Ag1 Cd1 Cu1 S4 Si1 (I-4, no. 82); HSE06+D3; calculated lowest direct bandgap 2.28 eV; calculated SOC-corrected band gap 2.27 eV; crystal density 4.58 g cm⁻³; formation energy ΔE_cp relative to the most competing phases 11 meV per atom